Computed values

According to r2SCAN, a neutral Mg interstitial in Ga5Mg6N [#167] (supercell size: 24 atoms) has a largest atomic shift in the host crystal of 2.502 angstrom.

According to r²SCAN+D3(BJ), a neutral interstitial H atom in chromium triiodide [#162] (supercell size: 24 atoms) has a largest atomic shift in the host crystal of 0.254 angstrom.

According to r2SCAN, a neutral O interstitial in CaRuO4 [I41] (24-atom cell) has a largest atomic shift in the host crystal of 0.713 angstrom.

According to PBEsol, a neutral C interstitial in D019 Co3Pt [P63/mmc] (24-atom cell) has a largest atomic shift in the host crystal of 0.106 angstrom.

According to r2SCAN, a neutral Mo interstitial in Mo6SnSe8 [R-3] (30-atom cell) has a largest atomic shift in the host crystal of 0.576 angstrom.

At the r2SCAN level, a neutral Si interstitial in α-cristobalite silica (supercell size: 24 atoms) shows a largest atomic shift in the host crystal of 0.914 angstrom.

At the r2SCAN level, a neutral La interstitial in ordered La4Si0.5Ge2.5 [#82] (supercell size: 28 atoms) shows a largest atomic shift in the host crystal of 0.394 angstrom.

According to r2SCAN, a neutral interstitial C atom in ZnNi2V [#123] (supercell size: 32 atoms) has a largest atomic shift in the host crystal of 0.130 angstrom.

According to r2SCAN, a neutral Ti vacancy defect (15-fold site) in FeTi3 [#63] (supercell size: 24 atoms) has a largest atomic shift in the host crystal of 0.100 angstrom.

At the r2SCAN level, a neutral Sr interstitial in Rh6SrGeAs3 [#187] (supercell size: 33 atoms) shows a largest atomic shift in the host crystal of 1.233 angstrom.

At the r²SCAN+D3(BJ) level, a neutral interstitial H atom in mercuric oxide [#15] (supercell size: 36 atoms) shows a largest atomic shift in the host crystal of 0.309 angstrom.

According to PBEsol, a neutral F interstitial in CuPdTl2F6 [#139] (supercell size: 30 atoms) has a largest atomic shift in the host crystal of 0.814 angstrom.